Crystal & Symmetry & Theory & Remark & Result \\
\hline
cadmium diphosphide (010) on a bismuth silicon oxide (100) substrate & - & r2SCAN+rVV10 with HSE06 band edges & this method missed its lab check & conduction band lineup (CdP$_{2}$ measured from Bi$_{12}$SiO$_{20}$) 0.69 eV \\
Y$_{3}$BiO$_{3}$ & C2/m & r2SCAN + spin-orbit coupling & The undoped crystal's own electrons and holes change the coefficient by 10 μV/K or more up to 10¹⁹ per cm³ at 600 K and up to 10¹⁹ at 900 K, and the second set's often at heavier doping and lower temperature too. Those values hang on the gap, and on giving electrons and holes the same relaxation time. r2SCAN usually makes a gap too narrow. HSE06 gives these bands a gap of 0.70 eV & intrinsic thermopower along the third most conductive direction at 300 K -8 μV K⁻¹ \\